DFT results

When a (100) film of PaSb2 (around 9 angstroms thick, outermost antimony swapped out for arsenic) is calculated with r²SCAN, the theoretical smallest direct gap is 0.344 eV.
When W3Au5 [Im-3m] is calculated with EAM (force field), the average volume per atom is 17.1 Å³ per atom.
When a neutral Ni antisite on the Si site (NiSi) in cubic CoNi3Si8 [Pm-3m] (24-atom cell, μ_i = μ_i(pure element)) is calculated with GGA-PBEsol, the ΔE_f is 0.51 eV.
We ran r²SCAN on a Cl atom occupying an O lattice site (ClO) (site 3 of 4) in monoclinic K6Si2O7 [P21/c] (1 out of 14) and found that its unit cell dimension a is 6.665 Å, its b is 9.023 Å, its unit cell dimension c is 11.18 Å, its average distance from the dopant atom to the nearest neighboring atom is 2.357 Å and its relative change in mean atomic volume is 7.986 %.
When rhombohedral Ca3AsPO8 [R3m] is calculated with SevenNet-l3i5 (machine-learned potential), the average volume per atom is 12.5 Å³ per atom.
We ran DFT-LDA on monoclinic KYAl8 [C2/m] and found that its lowest optical phonon frequency at Γ (imaginary shown as negative) is 87.31 cm-1.
When the (110) surface of 3C-SiC [F-43m] (6.2 Å film, hydrogen-capped) is calculated with r²SCAN, the IP is 5.36 eV.
We ran GGA-PBEsol on orthorhombic AlIn2Ga3Sb6 [C222] and found that its theoretical E_g is 0.00 eV.
We ran GGA-PBEsol on monoclinic Nb3Mo4 [C2/m] and found that its mean density of states in a window of roughly ±0.2 eV centred on E_F is 0.539 states/eV per atom.
We ran GGA-PBE on a (11-20)-oriented surface of hexagonal WN2 [P63/mmc] (t_film = 4.4 Å) and found that its mean nearest-neighbor separation is 1.541 Å, its separation of the film's two opposite outermost atomic planes is 2.909 Å and its closest atom–atom distance is 1.313 Å.
We ran PW91 on a (1 1 1)-oriented surface of cubic K2PtBr6 (t_film = 12.2 Å) (remark: doubtful: it includes the strain energy of another functional's geometry) and found that its surface energy per unit area is 0.06 J/m².
When a sheet of orthorhombic NbWTe4 [Pmn21] (2 monolayers) is calculated with PBE+D3(BJ), the mean nearest-neighbor separation is 2.761 Å, the thickness between the outermost atoms is 10.93 Å and the average spacing between neighboring layers is 6.719 Å.
When cubic Li4ClF3 [Pm-3m] is calculated with r²SCAN+D3(BJ)-ATM, the highest zone-center phonon frequency of the computed cell is 654.8 cm-1.
We ran PBE+D3 on monoclinic ordered ZnGa0.5AlIn0.5O4 [C2/m] (remark: doubtful: it includes the strain energy of another functional's geometry) and found that its E_mix (ref. Zn2GaAl3O8 and Zn2GaIn3O8, both R-3m) is 30.06 meV/atom.
When TaNbC2 [R-3m] is calculated with GGA-PBEsol, the E_form is -0.66 eV/atom.
We ran SevenNet-l3i5 (machine-learned potential) on Ge substituting for As in PbAs2O6 [P-31m] (1 in 6) and found that its substitutional energy is -0.46 eV.
We ran GGA-PBE on an In atom occupying a Ge lattice site (InGe) in orthorhombic ordered Ge0.5Sn0.5O2 [Cmmm] (1 out of 4) and found that its theoretical largest spacing between adjacent energy levels near the Fermi level is 1.092 eV and its theoretical occupied-unoccupied gap is 0.000 eV.
When an O atom occupying a C lattice site (OC) (site 1 of 2) in trigonal Ta6C2N [P312] (1 out of 6) is calculated with r²SCAN, the mean density of states in a window of roughly ±0.4 eV centred on E_F is 0.311 states/eV per atom.
When a (1 1 0)-oriented surface of alpha-CsCl [Pm-3m] (t_film = 8.6 Å) is calculated with revPBE (remark: doubtful: it includes the strain energy of another functional's geometry), the surface energy per unit area is 0.06 J/m².
When a (1 0 0)-oriented surface of monoclinic NbAs2 [C2/m] (t_film = 8.2 Å) is calculated with GGA-PBE, the surface energy per unit area is 1.37 J/m².
We ran rev-vdW-DF2 on a sheet of rhombohedral SnZnSe2 [R3m] (thickness 1 layer) (remark: doubtful) and found that its IP is 6.37 eV.
When a (1 1 0)-oriented surface of tetragonal NbS2 [P42/mnm] (t_film = 8.5 Å) is calculated with PET-OMAD-S (machine-learned potential), the surface energy per unit area is 0.44 J/m².
We ran GGA-PBE on triclinic Al5InAs3P3 [P1] (remark: doubtful: it includes the strain energy of another functional's geometry) and found that its E_form is -0.50 eV/atom.
We ran GGA-PBE on orthorhombic ordered Ba0.5Ca0.5PbTi2O6 [Amm2] and found that its direction-averaged optical dielectric constant is 5.500 and its polarization-averaged long-wavelength refractive index is 2.345.
We ran GGA-PBE on the (001) surface of C49 TiSi2 [Cmcm] (5.3 Å film) and found that its mean density of states in a window of roughly ±0.2 eV centred on E_F is 0.484 states/eV per atom.
We ran PBE+D3(BJ) on trigonal HfTiPtSe6 [P3m1] and found that its unit cell dimension a is 3.659 Å and its unit cell dimension c is 16.96 Å.
When a (0001)-oriented surface of trigonal RuCo2 [P-3m1] (t_film = 12.2 Å) is calculated with DFT-LDA (remark: not the ground state), the total magnetic moment per atom is 0.87 μB/atom.
We ran GGA-PBEsol on a (1 1 0)-oriented surface of chalcopyrite MgSiN2 [I-42d] (t_film = 4.9 Å) and found that its IP is 5.05 eV.
We ran GGA-PBE on monoclinic Hf2PbSi3N8 [C2] and found that its electron band mass is 0.46 m_e.
When the (010) surface of Ga5As4Sb [Cm] (4.1 Å film) is calculated with GGA-PBEsol, the theoretical smallest direct gap is 1.547 eV.
When a (11-20)-oriented surface of eta-Hf3N2 (t_film = 8.0 Å) is calculated with rev-vdW-DF2 (remark: doubtful: it includes the strain energy of another functional's geometry), the surface energy per unit area is 2.82 J/m².
When a (1 0 0)-oriented surface of orthorhombic CoNiB2 [Pmn21] (t_film = 7.4 Å) is calculated with MACE-MPA-0 (machine-learned potential), the surface energy per unit area is 2.62 J/m².